Calculations on Sr2IrCu (R3m) with the Boltzmann equation for a metal (r²SCAN, scaled by Ziman's formula, with PBEsol's spin-orbit correction) yield a Ziman resistivity ρe-ph at T = 77 K (r²SCAN plus SOC correction, if any) of 5.09 uOhm cm.
With the Boltzmann equation for a metal (r²SCAN, scaled by Ziman's formula, with PBEsol's spin-orbit correction), we obtain for YPb2 (Cmcm) a Ziman resistivity ρe-ph at T = 77 K (r²SCAN plus SOC correction, if any) of 15.34 uOhm cm.
Calculations on Ta3Zn (Fm-3m) with the Boltzmann equation for a metal (r²SCAN, scaled by Ziman's formula, with PBEsol's spin-orbit correction) yield a Ziman resistivity ρe-ph at T = 77 K (r²SCAN plus SOC correction, if any) of 12.95 uOhm cm.
Calculations on Y3TaPd12 (P4/mmm) with the Boltzmann equation for a metal (r²SCAN, scaled by Ziman's formula, with PBEsol's spin-orbit correction) yield a Ziman resistivity ρe-ph at T = 77 K (r²SCAN plus SOC correction, if any) of 1.56 uOhm cm.
With the Boltzmann equation for a metal (r²SCAN, scaled by Ziman's formula, with PBEsol's spin-orbit correction), we obtain for Ta2C (P-31m) a Ziman resistivity ρe-ph at T = 77 K (r²SCAN plus SOC correction, if any) of 5.98 uOhm cm.
With the Boltzmann equation for a metal (r²SCAN, scaled by Ziman's formula, with PBEsol's spin-orbit correction), we obtain for Ta3Ga2 (P4/mbm) a Ziman resistivity ρe-ph at T = 77 K (r²SCAN plus SOC correction, if any) of 3.13 uOhm cm.
With the Boltzmann equation for a metal (r²SCAN, scaled by Ziman's formula, with PBEsol's spin-orbit correction), we obtain for ScHfN2 (R-3m) a Ziman resistivity ρe-ph at T = 77 K (r²SCAN plus SOC correction, if any) of 0.76 uOhm cm.
With the Boltzmann equation for a metal (r²SCAN, scaled by Ziman's formula, with PBEsol's spin-orbit correction), we obtain for Ta2MoB2 (P4/mbm) a Ziman resistivity ρe-ph at T = 77 K (r²SCAN plus SOC correction, if any) of 2.16 uOhm cm.
With the Boltzmann equation for a metal (r²SCAN, scaled by Ziman's formula, with PBEsol's spin-orbit correction), we obtain for Ta3Al2C (P4132) a Ziman resistivity ρe-ph at T = 77 K (r²SCAN plus SOC correction, if any) of 13.78 uOhm cm.
With the Boltzmann equation for a metal (r²SCAN, scaled by Ziman's formula, with PBEsol's spin-orbit correction), we obtain for HfTiC2 (R-3m) a Ziman resistivity ρe-ph at T = 77 K (r²SCAN plus SOC correction, if any) of 0.82 uOhm cm.
Calculations on LiPdBi2 (P-3m1) with the Boltzmann equation for a metal (r²SCAN, scaled by Ziman's formula, with PBEsol's spin-orbit correction) yield a Ziman resistivity ρe-ph at T = 77 K (r²SCAN plus SOC correction, if any) of 5.08 uOhm cm.
With the Boltzmann equation for a metal (r²SCAN, scaled by Ziman's formula, with PBEsol's spin-orbit correction), we obtain for Mg3TaIr4 (Im-3m) (spin-orbit: if heavy) a Ziman resistivity ρe-ph at T = 77 K (r²SCAN plus SOC correction, if any) of 1.17 uOhm cm.
Calculations on Nb5W3 (Im-3m) (spin-orbit: if heavy) with the Boltzmann equation for a metal (r²SCAN, scaled by Ziman's formula, with PBEsol's spin-orbit correction) yield a Ziman resistivity ρe-ph at T = 77 K (r²SCAN plus SOC correction, if any) of 1.38 uOhm cm.
Calculations on ZrSn2 (Fddd) with the Boltzmann equation for a metal (r²SCAN, scaled by Ziman's formula, with PBEsol's spin-orbit correction) yield a Ziman resistivity ρe-ph at T = 77 K (r²SCAN plus SOC correction, if any) of 2.81 uOhm cm.
With the Boltzmann equation for a metal (r²SCAN, scaled by Ziman's formula, with PBEsol's spin-orbit correction), we obtain for β-WB (Cmcm) a Ziman resistivity ρe-ph at T = 77 K (r²SCAN plus SOC correction, if any) of 1.88 uOhm cm.
Calculations on Sc2TaC2 (C2/c) with the Boltzmann equation for a metal (r²SCAN, scaled by Ziman's formula, with PBEsol's spin-orbit correction) yield a Ziman resistivity ρe-ph at T = 77 K (r²SCAN plus SOC correction, if any) of 2.16 uOhm cm.
Calculations on K3Au7 (Cmmm) with the Boltzmann equation for a metal (r²SCAN, scaled by Ziman's formula, with PBEsol's spin-orbit correction) yield a Ziman resistivity ρe-ph at T = 77 K (r²SCAN plus SOC correction, if any) of 7.93 uOhm cm.
Calculations on Ac2Cu (C2/m) with the Boltzmann equation for a metal (r²SCAN, scaled by Ziman's formula, with PBEsol's spin-orbit correction) yield a Ziman resistivity ρe-ph at T = 77 K (r²SCAN plus SOC correction, if any) of 31.31 uOhm cm.
Calculations on YThN2 (P4/mmm) with the Boltzmann equation for a metal (r²SCAN, scaled by Ziman's formula, with PBEsol's spin-orbit correction) yield a Ziman resistivity ρe-ph at T = 77 K (r²SCAN plus SOC correction, if any) of 1.01 uOhm cm.
With the Boltzmann equation for a metal (r²SCAN, scaled by Ziman's formula, with PBEsol's spin-orbit correction), we obtain for Y2ZnTe (R-3m) (spin-orbit: if heavy) a Ziman resistivity ρe-ph at T = 77 K (r²SCAN plus SOC correction, if any) of 9.79 uOhm cm.
Calculations on TaW7 (P4/mmm) with the Boltzmann equation for a metal (r²SCAN, scaled by Ziman's formula, with PBEsol's spin-orbit correction) yield a Ziman resistivity ρe-ph at T = 77 K (r²SCAN plus SOC correction, if any) of 0.79 uOhm cm.
With the Boltzmann equation for a metal (r²SCAN, scaled by Ziman's formula, with PBEsol's spin-orbit correction), we obtain for AlB2-type TaB2 a Ziman resistivity ρe-ph at T = 77 K (r²SCAN plus SOC correction, if any) of 2.01 uOhm cm.
Calculations on IrB3 (P63/mmc) with the Boltzmann equation for a metal (r²SCAN, scaled by Ziman's formula, with PBEsol's spin-orbit correction) yield a Ziman resistivity ρe-ph at T = 77 K (r²SCAN plus SOC correction, if any) of 5.45 uOhm cm.
With the Boltzmann equation for a metal (r²SCAN, scaled by Ziman's formula, with PBEsol's spin-orbit correction), we obtain for D024 HfPd3 (P63/mmc) a Ziman resistivity ρe-ph at T = 77 K (r²SCAN plus SOC correction, if any) of 2.23 uOhm cm.
With the Boltzmann equation for a metal (r²SCAN, scaled by Ziman's formula, with PBEsol's spin-orbit correction), we obtain for ZrTaSi (Pnma) a Ziman resistivity ρe-ph at T = 77 K (r²SCAN plus SOC correction, if any) of 4.23 uOhm cm.
With the Boltzmann equation for a metal (r²SCAN, scaled by Ziman's formula, with PBEsol's spin-orbit correction), we obtain for LaSn2 (Cmmm) a Ziman resistivity ρe-ph at T = 77 K (r²SCAN plus SOC correction, if any) of 9.46 uOhm cm.
With the Boltzmann equation for a metal (r²SCAN, scaled by Ziman's formula, with PBEsol's spin-orbit correction), we obtain for Sc2WC2 (C2/c) a Ziman resistivity ρe-ph at T = 77 K (r²SCAN plus SOC correction, if any) of 2.93 uOhm cm.
Calculations on TiNbRe2 (Fm-3m) with the Boltzmann equation for a metal (r²SCAN, scaled by Ziman's formula, with PBEsol's spin-orbit correction) yield a Ziman resistivity ρe-ph at T = 77 K (r²SCAN plus SOC correction, if any) of 0.80 uOhm cm.
Calculations on PdTeSe (P3m1) with the Boltzmann equation for a metal (r²SCAN, scaled by Ziman's formula, with PBEsol's spin-orbit correction) yield a Ziman resistivity ρe-ph at T = 77 K (r²SCAN plus SOC correction, if any) of 5.38 uOhm cm.
With the Boltzmann equation for a metal (r²SCAN, scaled by Ziman's formula, with PBEsol's spin-orbit correction), we obtain for ZrSiPo (P4/nmm) (spin-orbit: if heavy) a Ziman resistivity ρe-ph at T = 77 K (r²SCAN plus SOC correction, if any) of 4.25 uOhm cm.
With the Boltzmann equation for a metal (r²SCAN, scaled by Ziman's formula, with PBEsol's spin-orbit correction), we obtain for Pd3Pb2Sb (Cmc21) a Ziman resistivity ρe-ph at T = 77 K (r²SCAN plus SOC correction, if any) of 10.22 uOhm cm.
With the Boltzmann equation for a metal (r²SCAN, scaled by Ziman's formula, with PBEsol's spin-orbit correction), we obtain for hP12-WB2 a Ziman resistivity ρe-ph at T = 77 K (r²SCAN plus SOC correction, if any) of 1.41 uOhm cm.